Calculated properties

Sc3RhGaAl2Ge2 in No. 38 | HSE12 | atomic volume 17.2 Å3/atom
potassium lithium silver iodide (KLiAg2I4) in No. 23 | r2SCAN+rVV10 | atomic volume 34.0 Å3/atom
Ag-Cu compound Ag3Cu7 in No. 123 | MACE-MPA-0 (machine-learned potential) | atomic volume 13.9 Å3/atom
CaMgB8 in Pmn21 | r2SCAN meta-GGA | atomic volume 9.4 Å3/atom
Sr3SSe2 in P-3m1 | DFT (PBEsol) | atomic volume 28.7 Å3/atom
MgCdHf2Ti2O10 in Cm | MACE-MPA-0 (machine-learned potential) | atomic volume 13.2 Å3/atom
Pt-Cu-Ag compound Pt8CuAg3 in No. 115 | EAM (force field) | atomic volume 15.6 Å3/atom
Cr-Mo-Fe-Rh compound CrMo3Fe16Rh4 in No. 215 | r2SCAN meta-GGA (remark: doubtful) | atomic volume 12.7 Å3/atom